Simulation summary

AgCuNiAl (space group F-43m), neutral Ag-on-Cu antisite, 32-atom cell | DFT (PBE) | DOS near E<sub>F</sub> (about ±0.4 eV): 0.406 states/eV per atom
AlGaN2 (space group P-4m2), neutral N vacancy (next to 2 Al and 2 Ga), 32-atom cell, from the pure elements | DFT (PBEsol) | ΔE<sub>f</sub>: 4.49 eV
In3Ga5Se8 (space group Cm), sheet, 1 layer | PBE0@PBE | IP: 6.62 eV
Sn<sub>2</sub>SSe, 2D sheet | WC | electron affinity (EA): 3.35 eV